Compound, Space group, Method, Result
RbGa3P6O20, "C2221, #20", r2SCAN meta-GGA, occupation n_3p per P atom 1.1; normalized first moment of the occupied P 3p projected density of states about the VBM -5.32 eV; occupation n_2p per O atom 5.0; normalized first moment of the occupied O 2p projected density of states about the VBM -2.76 eV
Zn3MnS4, P3m1, r2SCAN meta-GGA, occupation n_3d per Zn atom 10; normalized first moment of the occupied Zn 3d projected density of states about the VBM -6.40 eV; occupation n_3d per Mn atom 5.3; normalized first moment of the occupied Mn 3d projected density of states about the VBM -2.27 eV; occupation n_3p per S atom 5.2; normalized first moment of the occupied S 3p projected density of states about the VBM -2.86 eV
ordered LaGe0.25Si0.75, "Pmm2, #25", r2SCAN meta-GGA, occupation n_4p per Ge atom 2.8; occupied Ge 4p band center relative to the Fermi level -2.71 eV; occupation n_3p per Si atom 2.8; occupied Si 3p band center relative to the Fermi level -2.68 eV
PuRhIrGe2, "I-4m2, #119", r2SCAN meta-GGA, occupation n_6d per Pu atom 2.3; occupied Pu 6d band center relative to the Fermi level -3.80 eV; occupation n_5f per Pu atom 5.4; occupied Pu 5f band center relative to the Fermi level -0.91 eV; occupation n_4d per Rh atom 8.3; occupied Rh 4d band center relative to the Fermi level -3.12 eV
In3AsO7, C2221, r2SCAN meta-GGA, occupation n_5s per In atom 0.5; normalized first moment of the occupied In 5s projected density of states about the VBM -5.11 eV; occupation n_5p per In atom 0.7; normalized first moment of the occupied In 5p projected density of states about the VBM -3.43 eV; occupation n_4s per As atom 0.7; normalized first moment of the occupied As 4s projected density of states about the VBM -9.57 eV
Ba2WO3F4, "Cc, #9", r2SCAN meta-GGA, occupation n_5p per Ba atom 6.0; normalized first moment of the occupied Ba 5p projected density of states about the VBM -9.02 eV; occupation n_5d per W atom 3.0; normalized first moment of the occupied W 5d projected density of states about the VBM -3.58 eV; occupation n_2p per O atom 4.8; normalized first moment of the occupied O 2p projected density of states about the VBM -1.75 eV
LaRhPdP2, "P4/nmm, #129", r2SCAN meta-GGA, occupation n_4d per Pd atom 9.2; occupied Pd 4d band center relative to the Fermi level -3.29 eV; occupation n_3p per P atom 3.6; occupied P 3p band center relative to the Fermi level -4.08 eV
Mg3Ni2Ge2, "Pbcm, #57", r2SCAN meta-GGA, occupation n_3d per Ni atom 9.0; occupied Ni 3d band center relative to the Fermi level -2.31 eV; occupation n_4s per Ge atom 1.6; occupied Ge 4s band center relative to the Fermi level -9.39 eV; occupation n_4p per Ge atom 3.9; occupied Ge 4p band center relative to the Fermi level -3.61 eV
BaPt2Ge2, "C2/m, #12", r2SCAN meta-GGA, occupation n_4p per Ge atom 3.0; occupied Ge 4p band center relative to the Fermi level -3.35 eV
YMn3Ni2, "Cmmm, #65", r2SCAN meta-GGA, occupation n_4d per Y atom 2.3; occupied Y 4d band center relative to the Fermi level -2.26 eV; occupation n_3d per Mn atom 5.6; occupied Mn 3d band center relative to the Fermi level -3.19 eV; occupation n_3d per Ni atom 8.9; occupied Ni 3d band center relative to the Fermi level -2.03 eV
AuGaSn2, "R3m, #160", r2SCAN meta-GGA, occupation n_5s per Sn atom 1.5; occupied Sn 5s band center relative to the Fermi level -6.95 eV; occupation n_5p per Sn atom 2.5; occupied Sn 5p band center relative to the Fermi level -3.43 eV
Tl2Ge3Cl8, "C2/m, #12", r²SCAN+rVV10, occupation n_6s per Tl atom 2.0; normalized first moment of the occupied Tl 6s projected density of states about the VBM -3.72 eV; occupation n_6p per Tl atom 0.7; occupation n_4s per Ge atom 1.9; normalized first moment of the occupied Ge 4s projected density of states about the VBM -5.95 eV; occupation n_4p per Ge atom 1.5
ScHf5P6, "C2/m, #12", r2SCAN meta-GGA, occupation n_3d per Sc atom 1.9; occupied Sc 3d band center relative to the Fermi level -3.51 eV; occupation n_5d per Hf atom 3.1; occupation n_3p per P atom 3.9; occupied P 3p band center relative to the Fermi level -4.38 eV
La2AuSn, P21/m, r2SCAN meta-GGA, occupation n_5s per Sn atom 1.4; occupied Sn 5s band center relative to the Fermi level -7.17 eV; occupation n_5p per Sn atom 3.1; occupied Sn 5p band center relative to the Fermi level -1.70 eV
Hf6InGa, P4/mmm, r2SCAN meta-GGA, occupation n_4s per Ga atom 1.1; occupied Ga 4s band center relative to the Fermi level -7.05 eV; occupation n_4p per Ga atom 2.5; occupied Ga 4p band center relative to the Fermi level -2.75 eV
MnSc2HfS6, "R3, #146", r2SCAN meta-GGA, occupation n_3d per Mn atom 5.3; normalized first moment of the occupied Mn 3d projected density of states about the VBM -2.55 eV; occupation n_3d per Sc atom 1.6; occupation n_5d per Hf atom 2.6; occupation n_3p per S atom 4.8; normalized first moment of the occupied S 3p projected density of states about the VBM -2.56 eV
La2CuGe3, "Fmmm, #69", r2SCAN meta-GGA, occupation n_5d per La atom 2.2; occupied La 5d band center relative to the Fermi level -2.25 eV; occupation n_4f per La atom 0.1; occupied La 4f band center relative to the Fermi level -1.98 eV; occupation n_3d per Cu atom 9.7; occupied Cu 3d band center relative to the Fermi level -3.62 eV
BaLaIn, "P4/nmm, #129", r2SCAN meta-GGA, occupation n_5p per Ba atom 5.9; occupied Ba 5p band center relative to the Fermi level -14.33 eV; occupation n_5d per La atom 2.2; occupied La 5d band center relative to the Fermi level -1.23 eV; occupation n_4f per La atom 0.1; occupied La 4f band center relative to the Fermi level -0.61 eV
Ni2InTaO6, "R3, #146", r²SCAN+U, occupation n_3d per Ni atom 8.2; normalized first moment of the occupied Ni 3d projected density of states about the VBM -2.52 eV; occupation n_5s per In atom 0.5; normalized first moment of the occupied In 5s projected density of states about the VBM -5.51 eV; occupation n_5p per In atom 0.7; normalized first moment of the occupied In 5p projected density of states about the VBM -4.16 eV
Ba14Au6N3, "P3m1, #156", r2SCAN meta-GGA, occupation n_5p per Ba atom 6.0; occupied Ba 5p band center relative to the Fermi level -14.17 eV; occupation n_5d per Au atom 9.9; occupied Au 5d band center relative to the Fermi level -4.62 eV; occupation n_2p per N atom 4.7; occupied N 2p band center relative to the Fermi level -2.06 eV
Ag6TcF12, "R-3, #148", r2SCAN meta-GGA, occupation n_4d per Ag atom 9.7; occupied Ag 4d band center relative to the Fermi level -1.72 eV; occupation n_4d per Tc atom 4.5; occupied Tc 4d band center relative to the Fermi level -4.01 eV; occupation n_2p per F atom 5.6; occupied F 2p band center relative to the Fermi level -4.54 eV
SrCaPd5Ge2, "P4/mmm, #123", r2SCAN meta-GGA, occupation n_4d per Pd atom 9.5; occupied Pd 4d band center relative to the Fermi level -3.00 eV; occupation n_4s per Ge atom 1.4; occupied Ge 4s band center relative to the Fermi level -9.29 eV; occupation n_4p per Ge atom 3.1; occupied Ge 4p band center relative to the Fermi level -3.49 eV
PtO2(O2), C2/m, r²SCAN+rVV10, occupation n_5d per Pt atom 7.6; normalized first moment of the occupied Pt 5d projected density of states about the VBM -3.71 eV; occupation n_2p per O atom 4.3; normalized first moment of the occupied O 2p projected density of states about the VBM -4.56 eV
Tl2SnTeO6, "P-31c, #163", r²SCAN+rVV10, occupation n_5p per Sn atom 0.9; normalized first moment of the occupied Sn 5p projected density of states about the VBM -4.80 eV; occupation n_5s per Te atom 0.7; normalized first moment of the occupied Te 5s projected density of states about the VBM -10.41 eV; occupation n_5p per Te atom 1.3; normalized first moment of the occupied Te 5p projected density of states about the VBM -6.07 eV
SrCl2·2H2O, C2/c, r²SCAN+rVV10, occupation n_2p per O atom 5.0; normalized first moment of the occupied O 2p projected density of states about the VBM -4.06 eV; occupation n_1s per H atom 0.4; normalized first moment of the occupied H 1s projected density of states about the VBM -6.73 eV; occupation n_3p per Cl atom 5.7; normalized first moment of the occupied Cl 3p projected density of states about the VBM -0.92 eV
Sr2GdOsO6, P21/c, r2SCAN meta-GGA, occupation n_2p per O atom 5.0; normalized first moment of the occupied O 2p projected density of states about the VBM -3.44 eV
Fr2NbBr5Cl, I4mm, r²SCAN+rVV10, occupation n_4d per Nb atom 3.6; occupation n_4p per Br atom 5.4; normalized first moment of the occupied Br 4p projected density of states about the VBM -2.96 eV; occupation n_3p per Cl atom 5.4; normalized first moment of the occupied Cl 3p projected density of states about the VBM -4.02 eV
InAlF4, C2/c, r2SCAN meta-GGA, occupation n_2p per F atom 5.7; normalized first moment of the occupied F 2p projected density of states about the VBM -5.34 eV
AgFeCr4Se8, "F-43m, #216", r2SCAN meta-GGA, occupation n_4p per Se atom 4.7; normalized first moment of the occupied Se 4p projected density of states about the VBM -3.14 eV
Na7USe6, "R3, #146", r²SCAN+rVV10, occupation n_6d per U atom 2.6; occupation n_5f per U atom 2.8; normalized first moment of the occupied U 5f projected density of states about the VBM -0.56 eV; occupation n_4p per Se atom 4.9; normalized first moment of the occupied Se 4p projected density of states about the VBM -1.25 eV
LiGeTaO5, "C2/c, #15", r2SCAN meta-GGA, occupation n_4s per Ge atom 0.5; normalized first moment of the occupied Ge 4s projected density of states about the VBM -7.17 eV; occupation n_4p per Ge atom 0.9; normalized first moment of the occupied Ge 4p projected density of states about the VBM -4.02 eV; occupation n_5d per Ta atom 2.3; normalized first moment of the occupied Ta 5d projected density of states about the VBM -3.66 eV
Pt3Rh2Se10, P-3m1, r²SCAN+rVV10, occupation n_5d per Pt atom 8.4; occupied Pt 5d band center relative to the Fermi level -4.29 eV; occupation n_4d per Rh atom 7.9; occupied Rh 4d band center relative to the Fermi level -2.46 eV; occupation n_4p per Se atom 4.2; occupied Se 4p band center relative to the Fermi level -3.58 eV